Calculated properties

When alpha-MnC2O4·2H2O is calculated with r2SCAN+U+rVV10, the elastic constant (C11) is 21.2 GPa, the elastic constant (C12) is 9.7 GPa, the elastic constant (C13) is 13.0 GPa, the elastic constant (C22) is 167 GPa, the elastic constant (C23) is 33.5 GPa and the elastic constant (C33) is 100 GPa.
We ran r2SCAN+rVV10 on PbS2 in Pnnm, orthorhombic (remark: elastically unstable) and found that its elastic constant (C44) is -1.6 GPa, its elastic constant (C55) is 4.6 GPa and its elastic constant (C66) is 11.0 GPa.
We ran DFT-r2SCAN on Sr3MgIn3 in C2/m, monoclinic and found that its elastic constant (C44) is 23.5 GPa, its elastic constant (C55) is 16.9 GPa, its elastic constant (C66) is 21.1 GPa, its elastic constant (C15) is -1.7 GPa, its elastic constant (C25) is 0.2 GPa and its elastic constant (C35) is 0.4 GPa.
When ZrV2Se4 in Cm, monoclinic is calculated with DFT-r2SCAN, the elastic constant (C11) is 118 GPa, the elastic constant (C12) is 33.0 GPa, the elastic constant (C13) is 39.4 GPa, the elastic constant (C22) is 119 GPa, the elastic constant (C23) is 40.2 GPa and the elastic constant (C33) is 122 GPa.